Computed values

1. alpha-quartz SiO2 in P3221, H interstitial, charge 0, spin 1/2, about C2 symmetry, nucleus: O with 2 Si at 1.61 Å, 2.31 Å from the atom with the most spin, mean of 2 alike: HSE (remark: this charge is never the stable one) ¹⁷O principal hyperfine coupling constant (smallest in magnitude) -26.4 MHz, principal component of A(¹⁷O) with the second-largest magnitude -26.5 MHz, largest-magnitude principal value of the ¹⁷O hyperfine tensor -39.8 MHz, A_iso^core(¹⁷O) 2.81 MHz